Calculated properties

Task: estimate the r2SCAN+rVV10 result for Sb2Se3(100) (Pnma) grown on BiOCl(001) (P4/nmm).
Answer: work of separation 0.234 J/m², shortest distance across 3.36 Å and interface dipole -0.102 eV

Task: estimate the r2SCAN+rVV10 result for SnS2(0001) (P-3m1) grown on Te3SeO8(001) (P-1).
Answer: work of separation 0.203 J/m², shortest distance across 3.15 Å and interface dipole -0.0154 eV

Q: What does r2SCAN+rVV10 give for I41/amd Sn(100) on R-3m PtCoO2(01-12)?
A: The work of separation is 1.61 J/m², the shortest distance across is 2.57 Å and the contact potential is -1.06 eV.

Q: What does r2SCAN+rVV10 give for R-3m NaInSe2(10-14) on P-4m2 InGaAs2(100) [zincblende (110)]?
A: The work of separation is 0.563 J/m², the shortest distance across is 2.70 Å and the interface dipole is -0.836 eV.

Q: What does r2SCAN+rVV10 give for Pnma Ca2Sn(001) on I-42m Ag2BaGeS4(110), fit 2?
A: The work of separation is 1.99 J/m², the shortest distance across is 2.56 Å and the interface dipole is -0.931 eV.

Task: estimate the r2SCAN+rVV10 result for CuAl(001) (C2/m) grown on BaSrTi2O6(110) (I4mm) [perovskite (100)] (remark: this method failed a lab check: work of separation).
Answer: work of separation 2.26 J/m²

Q: What does r2SCAN+rVV10 give for P63/mmc Ti2AlN(0001) on Cmcm LaRh(010)?
A: The work of separation is 2.79 J/m², the shortest distance across is 2.39 Å and the contact potential is 2.02 eV.

Q: What does r2SCAN+rVV10 give for Pt(100) (Fm-3m) grown on YInO3(10-10) (P63cm) (remark: this method failed a lab check: work of separation)?
A: The work of separation is 1.80 J/m².

Task: estimate the r2SCAN+rVV10 result for Sr(111) on Ti-ended Ti2AlC(0001) (211 MAX structure).
Answer: work of separation 2.03 J/m², work of adhesion (at most twice the metal's surface energy) 0.859 J/m², contact angle 0 degrees and spacing 3.05 Å

Task: estimate the r2SCAN+rVV10 result for P63/mmc AuSn(10-10) on P4/nmm CaHI(001) (remark: this method failed a lab check: work of separation).
Answer: work of separation 0.222 J/m²

Q: What does r2SCAN+rVV10 give for YPd3(100) (Pm-3m) grown on Cu(100) (Fm-3m), fit 3?
A: The work of separation is 3.28 J/m², the shortest distance across is 2.39 Å and the contact potential is 0.205 eV.

Q: What does r2SCAN+rVV10 give for AlP(110) (F-43m) grown on CaTe(100) (Fm-3m)?
A: The work of separation is 0.340 J/m², the shortest distance across is 2.82 Å and the interface dipole is 0.879 eV.

Task: estimate the r2SCAN+rVV10 result for R-3m B13C2(01-12) on I4mm BaSrTi2O6(100) [perovskite (110)] (remark: this method failed a lab check: work of separation).
Answer: work of separation 2.45 J/m²

Q: What does r2SCAN+rVV10 give for AgGaS2(110) (I-42d) grown on Si(110) (Fd-3m)?
A: The work of separation is 1.65 J/m², the shortest distance across is 2.17 Å and the interface dipole is -0.191 eV.

Q: What does r2SCAN+rVV10 give for Pr(0001) (P63/mmc) grown on YB4(100) (P4/mbm)?
A: The work of separation is 2.98 J/m², the shortest distance across is 2.77 Å and the contact potential is -0.418 eV.

Task: estimate the r2SCAN+rVV10 result for Au(001)/orthorhombic perovskite-type LaScO3(001) (remark: this method failed a lab check: a work of adhesion's change between two substrates).
Answer: work of separation 0.960 J/m², work of adhesion (at most twice the metal's surface energy) 0.963 J/m² and contact angle 108 degrees

Q: What does r2SCAN+rVV10 give for Au(111) (Fm-3m) grown on MoO2(100) (P21/c)?
A: The work of separation is 1.08 J/m², the shortest distance across is 2.43 Å and the contact potential is 1.04 eV.

Task: estimate the r2SCAN+rVV10 result for SrTiN2(001) (P4/nmm) grown on Ba2In2O5(100) (Ima2).
Answer: work of separation 1.44 J/m², shortest distance across 2.14 Å and interface dipole -1.42 eV

Task: estimate the r2SCAN+rVV10 result for R-3 In6WO12(0001) on P63/mmc MoSe2(0001).
Answer: work of separation 0.391 J/m², shortest distance across 3.06 Å and interface dipole 0.424 eV

Q: What does r2SCAN+rVV10 give for MgO(100) (Fm-3m) grown on ZrGeO4(001) (I41/a)?
A: The work of separation is 0.981 J/m², the shortest distance across is 1.91 Å and the interface dipole is -1.59 eV.

Task: estimate the r2SCAN+rVV10 result for P-3m1 Pr2O2Se(01-11) on I-42d CuGaS2(101).
Answer: work of separation 0.580 J/m², shortest distance across 1.94 Å and interface dipole -0.655 eV

Q: What does r2SCAN+rVV10 give for B2O3(01-11) (P3121) grown on BaSnO3(110) (Pm-3m)?
A: The work of separation is 1.08 J/m², the shortest distance across is 1.45 Å and the interface dipole is 2.39 eV.

Q: What does r2SCAN+rVV10 give for Na3OCl(100) (Pm-3m) grown on SnO2(100) (P42/mnm)?
A: The work of separation is 1.24 J/m², the shortest distance across is 2.03 Å and the interface dipole is -3.14 eV.

Task: estimate the r2SCAN+rVV10 result for P4/nmm BaHBr(001) on Fd-3m Ge(100).
Answer: work of separation 0.410 J/m², shortest distance across 2.83 Å and interface dipole -0.549 eV